Ta substituting for Sn (site 2 of 4) in Sn4S5Se3 (P3m1) (8.33% Ta) was studied in PBE+D3(BJ) (remark: doubtful), where its total spin magnetic moment of the cell equals 0.195 μ_B and its maximum spin magnetic moment on a single atom equals 0.050 μ_B.